First-principles data

1. Ni at the Σ7 (21-30)[0001] symmetric tilt grain boundary in hcp Ru, 1.64 solute atoms per nm²: RPBE (remark: the same calculation in r2SCAN missed its lab check) min. E_seg, E(most stable segregation site) − E(most stable site in bulk Ru) -0.49 eV